DFT results

Task: estimate the r²SCAN+rVV10 result for ScIn3S6 in R3, No. 146.
Answer: vertical energy gap from the conduction band edge to the next band up 1.38 eV, minimum VB1–VB2 splitting over states near the VBM 0.03 eV, smallest principal effective mass of holes 1.38 m0, effective hole mass mh* along the direction of largest mass 1.38 m0, absolute VBM offset between spin channels 0.00 eV and vertical energy spacing from the valence band edge to the next band below 0.21 eV

Task: estimate the r²SCAN+rVV10 result for AgCd2InSe4 in I-42m.
Answer: vertical energy gap from the conduction band edge to the next band up 2.35 eV, minimum VB1–VB2 splitting over states near the VBM 0.03 eV, smallest principal effective mass of holes 0.53 m0, effective hole mass mh* along the direction of largest mass 0.80 m0, absolute VBM offset between spin channels 0.00 eV and vertical energy spacing from the valence band edge to the next band below 0.11 eV